PBEsol predicts that GaNi₂O₄ (space group Fd-3m) has a largest site-resolved magnetic moment of 1.10 Bohr magnetons, a saturation magnetization of 0.00 T, an absolute DOS spin polarization at E_F of 0.00 % and an energetic preference for ferromagnetism over the lowest-lying alternative ordering of -5 meV per magnetic atom.
r2SCAN predicts that MoSn₆La₁₇O₃₆ (space group P1) has a mass density of 6.03 g/cm^3, an energy relative to competing phases of 140 meV atom⁻¹ and a cohesive energy of the solid of 6.27 eV/atom.